## Al12 Mg2 Ni7 (space group P-6)
r2SCAN results
average volume of magnesium atoms by Bader partitioning: 5.9 Å³
average volume of nickel atoms by Bader partitioning: 25.4 Å³
average volume of aluminum atoms by Bader partitioning: 8.2 Å³

## VPd2Au6 (space group C2/m)
r2SCAN results
number of 3d electrons per vanadium atom in filled states: 3.7
barycentre of the filled part of the V 3d band referenced to the Fermi energy: -1.72 eV
number of 4d electrons per palladium atom in filled states: 9.4
barycentre of the filled part of the Pd 4d band referenced to the Fermi energy: -2.59 eV
number of 5d electrons per gold atom in filled states: 9.7
barycentre of the filled part of the Au 5d band referenced to the Fermi energy: -4.48 eV

## Li1 Na3 O6 Zr2 (space group C2/m)
r²SCAN+SOC results
valence-band spin-splitting energy: 0.00 meV
valence-band spin-splitting strength α_v: 0.00 eV Å
conduction-band spin splitting: 0.00 meV
spin-splitting strength α in the conduction band: 0.00 eV Å

## Cu2 Rh1 Y2 (space group C2/m)
r2SCAN results
remark: metallic, and in good metals electrons carry most of the heat
B/G ratio: 3.35
speed of longitudinal sound waves: 4.19 km s⁻¹
transverse sound velocity: 1.93 km s⁻¹
average sound velocity: 2.18 km s⁻¹
Debye temperature T_D: 240 K
amorphous limit of the lattice thermal conductivity: 0.62 W/m-K

## C10H18AgN3O6 (space group P-1)
r²SCAN+rVV10 results
C24: 2.6 GPa
C25: 3.5 GPa
C26: 2.5 GPa
C34: 1.4 GPa
C35: -0.7 GPa
C36: 0.5 GPa

## C4 Hf5 O1 (space group C2/m)
r2SCAN results
D(E_F) with spin-orbit interaction: 0.22 per eV per atom
cohesive energy E_c including the spin-orbit interaction: 7.80 eV per atom

## Au2 Ni1 Sn2 (space group I41/amd)
r2SCAN results
mean atomic volume: 19.2 Å³ per atom

## half-Heusler TiNiGe
r2SCAN results
B/G ratio: 1.70
speed of longitudinal sound waves: 6.52 km s⁻¹
transverse sound velocity: 3.75 km s⁻¹
average sound velocity: 4.16 km s⁻¹
Debye temperature T_D: 505 K
amorphous limit of the lattice thermal conductivity: 1.3 W/m-K